melt-quenched amorphous O66.67Zr33.33, carbon-for-oxygen substitution (C_O), mean over sites; r2SCAN meta-GGA (remark: the same calculation in HSE06 failed its lab check; a learned potential made the glass); (0/2−) defect level above the top of the valence band 2.38 eV; (+/2−) defect level above the top of the valence band 2.38 eV; (2+/2−) defect level above the top of the valence band 2.33 eV
melt-quenched amorphous La40O60, arsenic-for-lanthanum substitution (As_La), mean over sites; HSE06 hybrid DFT (remark: this method failed its lab check; a learned potential made the glass); (2+/+) defect level above the top of the valence band 3.40 eV; (2+/+) defect level below the bottom of the conduction band 1.33 eV; (+/0) defect level above the top of the valence band 1.13 eV; (+/0) defect level below the bottom of the conduction band 3.61 eV; (0/−) defect level above the top of the valence band 3.91 eV; (0/−) defect level below the bottom of the conduction band 0.83 eV
melt-quenched amorphous O60Y40, chlorine-for-oxygen substitution (Cl_O), mean over sites; r2SCAN meta-GGA (remark: the same calculation in HSE06 failed its lab check; a learned potential made the glass); (+/0) defect level above the top of the valence band 3.77 eV; (0/−) defect level above the top of the valence band 3.84 eV; (+/−) defect level above the top of the valence band 3.80 eV
melt-quenched amorphous Al18.18O63.64Zr18.18, carbon-for-aluminum substitution (C_Al), mean over sites; r2SCAN meta-GGA (remark: the same calculation in HSE06 failed its lab check; a learned potential made the glass); (+/0) defect level above the top of the valence band 3.58 eV; (0/−) defect level above the top of the valence band 2.34 eV; (+/−) defect level above the top of the valence band 2.96 eV